DFT results

α-SnO, biaxial ε∥ = -3%, (001) plane / PBE+D3(BJ) / lowest optical phonon frequency at Γ (imaginary shown as negative): 117.2 cm^-1
monoclinic Ge1 Ni2 Pt2 Si3 (Pm) / PET-OMat-S (machine-learned potential) / lowest optical phonon frequency at Γ (imaginary shown as negative): 73.96 cm^-1
rhombohedral S3 Sb2 (R-3m) / PET-MAD-S 1.6+D3(BJ) (machine-learned potential) / lowest optical phonon frequency at Γ (imaginary shown as negative): 51.23 cm^-1
tetragonal Cd2 Hg1 Se3 (I-4m2) / revPBE / lowest optical phonon frequency at Γ (imaginary shown as negative): 24.12 cm^-1